Simulation summary

binary-encounter-Bethe (BEB) theory on Hartree-Fock orbitals with an ωB97M-V threshold gives gaseous (CH2SiH3)2 (name: 1,4-disilabutane) (remark: not checked against measurements) a total electron-impact ionization cross section at 100 eV of 12.9 Å², a total electron-impact ionization cross section at 200 eV of 9.81 Å², a total electron-impact ionization cross section at 500 eV of 5.55 Å² and a total electron-impact ionization cross section at 1000 eV of 3.31 Å². r2SCAN+rVV10 predicts that HfCl4 adsorbed on a full inhibitor layer of aniline (bound by aniline + OH* → C6H6N* + H2O; 3.6 per nm²) on w-CoO(0001) with a bridging OH density of 5.7 × 10¹⁴ cm⁻² (Co native oxide model) (1.40 nm² periodic slab model) (remark: not checked against measurements; includes a rearrangement of the surface) has a molecular adsorption energy (negative if bound) of -2.47 eV. r2SCAN+rVV10 gives CF on fluorinated α-Al<sub>2</sub>O<sub>3</sub>(0001) with 15.3 bridging F/nm² (molecular adsorbate, areal density 0.73 nm⁻²) (remark: at best metastable, as a reacted form is lower in r2SCAN+rVV10) a deformation energy of the surface of 0.00 eV, a deformation energy of the adsorbate of 0.00 eV, an interaction energy of the deformed adsorbate and surface of -0.14 eV, a nonlocal dispersion term of the adsorption energy of -0.09 eV, a zero-point energy change on adsorption of 0.02 eV and a highest harmonic wavenumber of the adsorbate of 1291 cm-1. DD-PBE0 on HSE06 geometries gives interstitial F in zinc-blende SiGe (space group F-43m) (an ordered alloy, charge 0, spin 1/2, about Cs symmetry, nucleus: Ge with 1 F at 2.20 Å and 3 Si at 2.36 Å, with the most spin) (remark: this charge is never the stable one; the isotropic part lacks core polarization) an isotropic ⁷³Ge hyperfine coupling a of -71.0 MHz and an axial ⁷³Ge hyperfine coupling b (A∥ = a + 2b) of -13.9 MHz.